According to r2SCAN+rVV10, La2GaSb4 (space group P-4m2) has a bulk modulus of 59 GPa.